Simulation summary

Crystal & System & Method & Remark & Result \\
\hline
oxidative attack of H$_2$O$_2$ on the Si–Si bond of Si(SiH$_3$)F$_2$–SiH$_3$ (a cluster representing silicon) in water & 3 additional explicit water molecules, 1 M etchant, stepwise oxidation & ωB97M-V/C-PCM//B3LYP-D4 & this method missed its lab check & activation free energy at 25 °C (largest rise from the reactants or any earlier minimum) 75.2 kJ mol⁻¹; log10 of the Eyring rate constant per bond (s⁻¹) at 25 °C and 1 M etchant -0.4 \\
Ta at the Σ7 (21-30)[0001] symmetric tilt grain boundary in hcp Ru & substituting for Ru, 3.28 solute atoms per nm² & LAK + Landauer transport & the same calculation in r2SCAN missed its lab check on pure metals' clean boundaries; may not be converged & RA_doped − RA_clean 0.102 fΩ m²; areal resistance 0.680 fΩ m²; mean electron reflectivity 49.9 %; Landauer–Büttiker conductance per unit area 0.7342 ×10¹⁵ S/m² \\